DFT results

Compound, Space group, System, Theory, Remark, Result
interfacial Nb in the Ru(0001)/bcc-Ta(110) coincidence-lattice supercell, -, "most stable site, one solute atom per 0.76 nm², matched at 6:5 surface cells, rotated by 19.5°, Ta strained by 0.2% and -1.8%", r²SCAN, "an idealized interface, with no sites tried inside the Ta", "shortest Nb-Ru distance from the solute 2.64 Å; net atomic charge of the Nb solute (Bader) 1.32 e; atomic magnetic moment of the Nb solute, Hirshfeld partitioning 0.00 μB; Voronoi polyhedral volume of the Nb solute atom 14.0 Å³"
ordered Hf₀.₅Zr₀.₅O₂, Pc, "magnesium-yttrium pair (MgHf–YZr), polar orthorhombic phase, Hf and Zr in alternate (001) planes, charge -1, atom: O with 1 O at 1.50 Å, 1 Mg at 2.22 Å, 1 Y at 2.29 Å and 1 Zr at 2.34 Å, 2.2 Å from the defect", HSE06 ΔSCF on r²SCAN geometries, such values missed their lab check, ΔEB(O 1s) relative to the same site in the perfect lattice 2.38 eV; ΔEB(O 1s) relative to the perfect-crystal O site average 2.14 eV
O vacancy with 2 La in place of 2 Hf beside it near the interface of orthorhombic HfO2(100) on amorphous SiO2, -, 0.3 Å into the orthorhombic HfO2 from interface 1, HISS, one site in one model; a metastable level in HSE06; the same calculation in HSE06 missed its lab check, (+1/0) charge transition level above the VBM of orthorhombic HfO₂ 1.76 eV; (0/-1) charge transition level above the VBM of orthorhombic HfO₂ 5.66 eV; (-1/-2) charge transition level above the VBM of orthorhombic HfO₂ 5.54 eV
Si-N bond breaking by aqueous N(CH₃)₄⁺/OH⁻ etchant in the Si nitride model cluster Si(NH₂)₃-N(SiH₃)₂, -, "3 further explicit waters, etchant at 1 mol/L, its parts already together, associative path", LC-ωPBE-D3(BJ)/SMD//B3LYP-D4, this method missed its lab check; the change with temperature is unreliable; ωB97M-V's Si-N barriers are far below those from measured etch rates, common logarithm of the transition-state theory (TST) rate per bond per second with 1 molar pre-associated etchant at 80 °C 2.8
reaction Co(cyclo[CCHCHCHCH])* → Co* + cyclo[CCHCHCHCH]* on Co/Si-terminated CoSi2(110), -, -, harmonic transition-state theory on r²SCAN+rVV10//rev-vdW-DF2, the same calculation in rev-vdW-DF2 missed its lab check on barriers; the saddle has no imaginary mode on a rigid slab, "log10 k_fwd (s⁻¹) at 200 °C 5.9; log10 k_fwd (s⁻¹) at 300 °C 7.1; log10 k_fwd (s⁻¹) at 400 °C 8.0; log10 of the reverse rate constant in s⁻¹ at 300 °C, per site at unit coverages 4.3"
MoP, P-6m2, "dissolved Pd, rich limits set by the pure elements or spontaneous vacancies, ignoring other compounds", PBEsol on r²SCAN geometries, the same calculation in r2SCAN missed its lab check, "activation energy for P-vacancy-mediated diffusion at equilibrium under Mo-rich conditions, referenced to the most stable site 3.37 eV; equilibrium activation energy Q for diffusion via P vacancies in the P-rich limit, measured from its lowest-energy site 7.94 eV"
surface step CpIr(cod)* → Ir(cyclo[CCHCHCHCH])(cod)* + H* on the Ir(211) surface, -, "cod: 1,5-cyclooctadiene", RPBE//rev-vdW-DF2, "an adsorbate's ring lies on the surface, and has nearly left its metal; the barrier may be far too high, as the path may not begin at the reactant's lowest pose; DFT didn't follow the whole path", Ea from the adsorbed reactant 1.33 eV
gas-phase oxidative addition of N₂H₄ to Pt(CH₂CHCH₂)₂ to form Pt(CH₂CHCH₂)₂(NH₂)₂, -, -, ωB97X-D3(BJ), spin-contaminated, "entropy of activation at 298 K and 1 bar (singlet pathway, from separated reactants) -151.9 J/(mol K); zero-point vibrational energy contribution to the enthalpy of activation from separated reactants along the singlet path -5.7 kJ/mol"